Calculated properties

[DFT-PBEsol] Nb3Be2 (P4/mbm) (remark: not checked against measurements): G/A (ballistic) across (001) = 0.927 ×10¹⁵ S/m², G/A (ballistic) across (100) = 0.748 ×10¹⁵ S/m², G/A (ballistic) across (110) = 0.704 ×10¹⁵ S/m², G/A (ballistic) across (101) = 0.899 ×10¹⁵ S/m², G/A (ballistic) across (111) = 0.875 ×10¹⁵ S/m², average Sharvin conductance per unit area over all plane orientations = 0.809 ×10¹⁵ S/m²
[r²SCAN with spin–orbit coupling] Ge3Lu5 (P63/mcm), after r2SCAN structural relaxation: G/A (ballistic) across (0001) = 0.221 ×10¹⁵ S/m², G/A (ballistic) across (10-10) = 0.171 ×10¹⁵ S/m², G/A (ballistic) across (11-20) = 0.172 ×10¹⁵ S/m², G/A (ballistic) across (10-11) = 0.204 ×10¹⁵ S/m²
[RPBE] PSn (I4mm) (remark: not checked against measurements): G/A (ballistic) across (001) = 0.204 ×10¹⁵ S/m², G/A (ballistic) across (100) = 0.759 ×10¹⁵ S/m², G/A (ballistic) across (110) = 0.655 ×10¹⁵ S/m², G/A (ballistic) across (101) = 0.646 ×10¹⁵ S/m², G/A (ballistic) across (111) = 0.611 ×10¹⁵ S/m², average Sharvin conductance per unit area over all plane orientations = 0.577 ×10¹⁵ S/m²
[r²SCAN with spin–orbit coupling] BaGe (Cmcm), r²SCAN meta-GGA geometry, axes labelled b, a, c from longest to shortest: G/A (ballistic) across (001) = 0.141 ×10¹⁵ S/m², G/A (ballistic) across (100) = 0.0964 ×10¹⁵ S/m², G/A (ballistic) across (010) = 0.0445 ×10¹⁵ S/m², G/A (ballistic) across (110) = 0.0931 ×10¹⁵ S/m², G/A (ballistic) across (101) = 0.127 ×10¹⁵ S/m², G/A (ballistic) across (011) = 0.134 ×10¹⁵ S/m²